{"formula": "diamond cubic Si", "sg": "#227", "case": "complex formed by gallium at a substitutional site and manganese in an interstitial position, charge 0, spin 2, about Cs symmetry, nucleus: Mn with 9 Si at 2.45 to 2.80 Å and 1 Ga at 2.49 Å, part of the defect and with the most spin", "xc": "PBEsol on HSE06 geometries", "remark": "transition-metal guests' couplings missed their lab check; the orbital term is left out, and may be large", "isotropic ⁵⁵Mn hyperfine coupling a [MHz]": -78.8, "axial ⁵⁵Mn hyperfine coupling b (A∥ = a + 2b) [MHz]": -8.47}
{"formula": "beta-Ga2O3", "sg": "C2/m", "case": "Mg on Ga's site next to Si on Ga's site, charge 0, at a 6-fold site of Ga and a 4-fold site of Ga, C1 symmetry, local vibrational mode: the highest of 4, mainly a stretch of O-Si", "xc": "PBEsol at r2SCAN's lattice", "remark": "its lab check passed, but had no case like this", "harmonic wavenumber [cm-1]": 909}
{"formula": "amorphous In-Zn-O with In:Zn = 1:2", "case": "Zn atom (bonded to 4 O; 3.72 Å from the defect) at an O vacancy with two H 4.3 Å away (charge 0; as two H on metals; the missing O was bonded to 4 In; the metals nearest to the vacant site are In at 2.2 Å, In at 2.7 Å, In at 2.7 Å, In at 2.9 Å and Zn at 3.0 Å)", "xc": "r2SCAN", "remark": "such values missed their lab check; a learned potential made the glass; includes a lasting rearrangement of the glass", "quadrupole coupling C_Q of ⁶⁷Zn [MHz]": 10.9, "field-gradient asymmetry η": 0.40}
{"formula": "interstitial Mo in amorphous CaMgSi2O6", "case": "ε_F = E_g/2, referenced to the VBM", "xc": "r2SCAN", "remark": "not checked against measurements; a learned potential made the glass; a higher charge may be more stable", "most stable charge state [e]": 3}